Calculations on Al at the Σ5 (310)[001] symmetric tilt grain boundary in fcc Rh (1.09 solute atoms per nm²) with PBEsol (remark: the same calculation in r2SCAN missed its lab check) yield a segregation energy at the most favorable segregation site, referenced to the lowest-energy bulk Rh site (negative means segregation is favorable) of -0.21 eV.